First-principles data

compound; case; theory; remark; result
a-Al2O3 (7.2 OH nm⁻²) with adsorbed Mo(C6H6) formed from Mo(C6H6)2 by release of C6H6; reaction Mo(C6H6)* + H2 → MoH(C6H6)* + H* (with that H on an atom that held the fragment), 1.11 nm² cell; r2SCAN+rVV10; "one patch of a glass that a learned potential made; the precursor's own reaction is doubtful; the saddle may be that of another motion; the slab has a lower form"; "d_TS(H–O) of the bond formed in the reaction 0.99 Å; d_TS(Mo–H) of the bond formed in the reaction 1.75 Å; interatomic H–H distance at the TS for a bond that breaks 1.75 Å; TS imaginary frequency (lower bound) 46 1/cm"
methylated amorphous SiO2 with 2.8 Si-CH3/nm² and 1.4 OH/nm² (model of SiOCH); reaction O-H* + Si(OH)(OtBu)3 → O-Si(OH)(OtBu)2* + tBuOH (Si(OH)(OtBu)3 = tris(tert-butoxy)(hydroxy)silane), 1.45 nm² cell; r2SCAN+rVV10; "one patch of a glass that a learned potential made; the slab may have a lower form"; "d_TS(H–O) of the bond formed in the reaction 1.06 Å; d_TS(Si–O) of the bond formed in the reaction 2.14 Å; O–H separation at the saddle point for the bond that breaks 1.41 Å; Si–O separation at the saddle point for the bond that breaks 1.78 Å; TS imaginary frequency (lower bound) 212 1/cm; ZPE correction to E_TS (reference: separated reactants) 0.02 eV"
amorphous HfO2 surface with an OH density of 6.7 nm⁻²; "reaction C3H7Cl2OSi* + H* → C3H8Cl2OSi at a full inhibitor layer of trichloro(propyl)silane (bound by Si(nPr)Cl3 + H* → SiC3H7Cl2* + HCl; 2.5 per nm²), 1.19 nm² cell"; r2SCAN+rVV10; one patch of a glass that a learned potential made; "d_TS(H–O) of the bond formed in the reaction 1.06 Å; O–H separation at the saddle point for the bond that breaks 1.48 Å; Cl–Hf separation at the saddle point for the bond that breaks 3.88 Å; O–Hf separation at the saddle point for the bond that breaks 2.26 Å; TS imaginary frequency (lower bound) 367 1/cm; ZPE correction to the barrier -0.09 eV"
β-Si3N4(0001) with 6.0 OH and 6.0 NH per nm²; reaction O-H* + RuO4 → O-RuO3(OH)*, 1.50 nm² cell; r2SCAN+rVV10; the slab has a lower form; "d_TS(H–O) of the bond formed in the reaction 1.08 Å; d_TS(Ru–O) of the bond formed in the reaction 2.34 Å; O–H separation at the saddle point for the bond that breaks 1.39 Å; TS imaginary frequency (lower bound) 502 1/cm; ZPE correction to E_TS (reference: separated reactants) -0.08 eV"